Simulation summary

formula & case & functional & remark & result \\
\hline
monoclinic zirconium(IV) oxide & germanium–chlorine defect pair (Ge_Zr–Cl_O), charge 0, spin 1/2, on the O site with 3 Zr at a mean 2.09 Å, about C1 symmetry, nucleus: O with 3 Zr at 2.13 to 2.28 Å and 1 Ge at 2.16 Å, 2.16 Å from the atom with the most spin & DD-PBE0 on HSE06 geometries & this charge is never the stable one & Fermi contact hyperfine coupling a_iso of ¹⁷O -101 MHz; axial component of the ¹⁷O hyperfine tensor, (A∥ − A_iso)/2 -15.2 MHz; electric quadrupole interaction constant eQV_zz/h of O-17 -2.12 MHz; spin density integrated over the atom's Voronoi cell 0.107 electrons \\
pristine InP(110) & Si atom (bonded to N and 3 C; one of 2 alike) of intact adsorbed SiMe3(NHSiMe3), coverage 0.68 per nm² & HSE06 ΔSCF on r2SCAN+rVV10 geometries & its lab check passed, but had no case like this & binding energy Eb of the silicon 2p3/2 level with respect to the vacuum level of the surface without adsorbates (calibrated to one measured line) 106.08 eV \\